Simulation summary

When HgMg2O4Zn (Amm2) is calculated with PBE+D3 (remark: doubtful: it includes the strain energy of another functional's geometry), the formation energy is -1.71 eV per atom.

When a (1 1 0)-oriented surface of rocksalt caesium fluoride (Fm-3m) (4.3 Å thin film) is calculated with PBEsol, the ionization potential is 5.34 eV.

When the (110) surface of CoRu (P4/mmm) (7.2 Å film) is calculated with r²SCAN+rVV10 (remark: doubtful: it includes the strain energy of another functional's geometry), the surface energy is 3.06 J/m².

We ran PBE on a neutral vacant oxygen site (Va_O) (site 3 of 3) in Ga2O5Ti (C2/c) (32 atoms per supercell) and found that its mean outward shift of the defect site's first shell of neighbours is 0.002 Å and its largest shift of a host atom is 0.290 Å.

We ran PBEsol on a thin film exposing the (100) face of ruthenium diboride (thickness: approx. 7 Å) and found that its density of states within about 0.2 eV of the Fermi level is 0.295 states/eV per atom.

When C2InSc6Sn (Fm-3m) is calculated with PBE, the highest zone-centre vibration of the computed cell is 514.1 cm⁻¹ and the energy of mixing from Sc3SnC and Sc3InC in the Pm-3m structure is -11.23 meV/atom.

We ran r²SCAN on a sheet of HfSSe (P3m1) (1 layer) and found that its hole mass (harmonic mean over directions) is 0.223 m_e.

We ran HSE06 on an ultrathin sheet of rhombohedral arsenic (1-layer-thick film) and found that its calculated smallest direct gap is 2.858 eV. In experiments on bulk As (black arsenic, Cmce), the band gap is 0.3 eV (direct, bulk).

We ran r²SCAN on BrGe2P (Pmn21) and found that its hole mass (harmonic mean over directions) is 0.414 m_e.

When Ge2S5SbSc (P3m1) is calculated with r²SCAN+rVV10, the calculated band gap is 0.87 eV.

When a (1 1 0)-oriented surface of niobium monoarsenide (I41md) (8.5 Å thin film) is calculated with SCAN (remark: doubtful: it includes the strain energy of another functional's geometry), the surface energy is 1.97 J/m².

We ran RPBE on MnP-type platinum monosilicide and found that its density of states within about 0.2 eV of the Fermi level is 0.222 states/eV per atom.

We ran HSE06 on a (1 0 0)-oriented surface of rutile germanium oxide (P42/mnm) (6.7 Å thin film) and found that its electron affinity is 5.96 eV.

We ran r²SCAN on the neutral vacancy (Va_Si) in elemental silicon (32 atoms per supercell) and found that its net spin moment of the cell is 2 μB and its largest spin moment on one atom is 0.146 μB.

We ran PBE+D3(BJ) on a neutral vacant indium site (Va_In) (6-fold site) in In2S6Zn3 (P3m1) (33 atoms per supercell) (remark: doubtful: the moment doesn't fit the electron count, so bands are partly filled on this k-mesh) and found that its net spin moment of the cell is 1.348 μB and its largest spin moment on one atom is 0.166 μB.

We ran PBEsol on GeO6Ti2 (C2) and found that its formation energy is -2.58 eV per atom.

We ran PBE on InGaAlAs3 (P3m1) and found that its calculated band gap is 0.25 eV.

We ran PBEsol on Sr substituting for K in KLuS2 (R-3m) (14.3% Sr) (remark: doubtful) and found that its net spin moment of the cell is 0.131 μB and its largest spin moment on one atom is 0.015 μB.

When a neutral O vacancy (next to 1 Ti and 2 Zr) in HfTiZr2O8 (C222) (36-atom cell) is calculated with HSEsol, the calculated widest gap near the Fermi level is 3.107 eV and the calculated gap between filled and empty levels is 1.468 eV.

When a (1 0 0)-oriented surface of Si4TaTi (C2/m) (20.4 Å thin film) is calculated with r²SCAN, the work function is 4.38 eV.

We ran PBE+D3(BJ) on HfSeTe (P3m1) and found that its volume is 26.4 Å³ per atom.

When the (001) surface of Zr2N (P42/mnm) (6.6 Å film) is calculated with LDA, the work function is 2.72 eV.

We ran SevenNet-l3i5 (machine-learned potential) on ordered Cd0.75Hg0.25S (Cm) and found that its formation energy is -0.52 eV per atom.

When La2O6S (C2/c) is calculated with PBEsol, the formation energy is -2.83 eV per atom.